Calculated properties

At the DFT (r2SCAN) level, the LiNi2O4(110) surface (Imma, no. 74) (remark: may be polar) shows a surface energy of 1.18 J/m2.